free-standing single layer of 1T-HfSe2 with one adsorbed potassium atom by rev-vdW-DF2 (remark: depends on the cell's size; not checked against measurements) -> neutral defect formation energy referenced to bcc K -1.75 eV
free-standing single layer of 1T-SnSe2 with one adsorbed indium atom by rev-vdW-DF2 (remark: depends on the cell's size; not checked against measurements) -> neutral-state formation energy with the In chemical potential set to elemental solid In -0.32 eV
Zn on B's site beside an adatom of H in free-standing monolayer h-BN by r2SCAN+rVV10 (remark: depends on the cell's size; a lower bound, as the guest's own compounds aren't counted; not checked against measurements) -> defect formation energy (DFE) at q = 0, B-rich, with Zn relative to hcp Zn and H relative to H2 gas 5.08 eV, defect formation energy (DFE) at q = 0, N-rich, with Zn relative to hcp Zn and H relative to H2 gas 2.39 eV
phosphorus occupying one selenium site in a single layer of 2H-WSe2 in vacuum with both in-plane lattice constants expanded by 4% by r2SCAN+rVV10 (remark: not checked against measurements) -> formation energy when neutral (from black P and solid Se) 1.36 eV
Mn_Mo–H_ad complex in free-standing monolayer 2H-MoSe2 by HSE06 (remark: the same atoms are lower as another defect; a hybrid suits the metal reservoir poorly; a lower bound, as the guest's own compounds aren't counted; not checked against measurements) -> neutral-state formation energy at the Mo-rich extreme, with the chemical potentials of Mn and H from α-Mn and H2 gas, respectively 2.56 eV, neutral-state formation energy at the Se-rich extreme, with the chemical potentials of Mn and H from α-Mn and H2 gas, respectively 0.25 eV
OH on Sb's site in free-standing monolayer antimonene (buckled honeycomb) by r2SCAN+rVV10 (remark: depends on the cell's size; not checked against measurements) -> formation energy when neutral (from O2 gas, H2 gas and solid Sb) -1.11 eV, formation energy of the neutral defect, with Sb referenced to the monolayer and other species to their elemental phases -0.92 eV
free-standing single layer of 1T-ZrS2 with one adsorbed platinum atom by r2SCAN+rVV10 (remark: not checked against measurements) -> formation energy for charge state q = 0, with μ_Pt from face-centered cubic Pt 1.13 eV
Si on Ge's site in free-standing monolayer GeS (puckered) by rev-vdW-DF2 (remark: a lower bound, as the guest's own compounds aren't counted; not checked against measurements) -> formation energy of the neutral defect under Ge-rich conditions, with μ_Si referenced to diamond-structure Si 0.55 eV, formation energy of the neutral defect under S-rich conditions, with μ_Si referenced to diamond-structure Si 0.09 eV
CH on Se's site in free-standing monolayer PdSe2 (pentagonal) by HSE06 (remark: a hybrid suits the metal reservoir poorly; not checked against measurements) -> formation energy when neutral (from graphite, H2 gas and solid Se) 3.25 eV
Fe_i (intralayer) in free-standing monolayer 1T-PtSe2 by HSE06 (remark: a hybrid suits the metal reservoir poorly; not checked against measurements) -> neutral defect formation energy referenced to bcc Fe 1.27 eV
P_S in free-standing monolayer 2H-MoS2 under 2% biaxial compressive strain by rev-vdW-DF2 (remark: not checked against measurements) -> formation energy when neutral (from black P and α-S) 2.05 eV
chlorine on an outer S site in a free-standing TiS3 monolayer by rev-vdW-DF2 (remark: a carrier spreads over the cell; not checked against measurements) -> neutral-defect formation energy versus Cl2(g) and α-S 0.00 eV
H_i (intralayer) in free-standing monolayer 1T-ZrSe2 by rev-vdW-DF2 (remark: depends on the cell's size; the same atoms are lower as another defect; not checked against measurements) -> neutral defect formation energy referenced to H2 gas 0.97 eV
Y_W–H_ad complex in free-standing monolayer 2H-WS2 by HSE06 (remark: the same atoms are lower as another defect; not checked against measurements) -> formation energy when neutral (from hcp Y, H2 gas and bcc W) 1.37 eV
Te on Se's site in free-standing monolayer MoSSe (Janus 2H) by rev-vdW-DF2 (remark: not checked against measurements) -> neutral formation energy referenced to solid Te and solid Se 0.80 eV
F on Se's site in free-standing monolayer SnSe (puckered) by HSE06 (remark: not checked against measurements) -> ΔH_f(q = 0) vs F2 gas and solid Se -1.24 eV